Calculated properties

1. MnPt2Ni5 in Pmmm, neutral Mn vacancy, 32-atom cell: DFT-PBEsol density of states within about 0.4 eV of the Fermi level 1.427 states/eV per atom, spin polarisation near the Fermi level -24.62 %, net spin moment of the cell 23.46 μB, largest spin moment on one atom 3.159 μB
2. Nb4WCr3N4 in P4mm, neutral Cr vacancy (site 3 of 3), 48-atom cell: DFT-PBEsol density of states within about 0.4 eV of the Fermi level 0.413 states/eV per atom
3. ordered Zr₀.₂₅Ti₀.₇₅Ge₀.₇₅Si₁.₂₅ in P2: hybrid DFT (HSE06) density of states within about 0.4 eV of the Fermi level 0.288 states/eV per atom
4. ScZrP₂ in R-3m, Ti(Zr), 1 in 7: OFR2 (remark: doubtful: it includes the strain energy of another functional's geometry) substitution energy 0.79 eV
5. Zr₃GeO₈ in P-43m: rigid-ion Morse (force field) bulk modulus 256 GPa
6. Cs₂UO₂Cl₄ in C2/m, V(Cs)⁰, 36-atom cell, from the pure elements: N12 (remark: doubtful: it includes the strain energy of another functional's geometry) formation energy 5.16 eV
7. LaScBi₂O₆ in R3, N(O) (site 2 of 2), 1 in 24: DFT-PBEsol net spin moment of the cell 1 μB, largest spin moment on one atom 0.387 μB
8. A15 Mo₃Ge in Pm-3n: DFT (r2SCAN) density of states within about 0.4 eV of the Fermi level 0.483 states/eV per atom